Computed values

Q: What does r²SCAN give for MoPd (Pmma)?
A: The theoretical density is 11.22 g/cm3, the signed distance to the hull of all other phases (positive above) is 73 meV atom⁻¹, the cohesion energy is 4.85 eV per atom and the density of states at the Fermi level is 0.75 per eV per atom.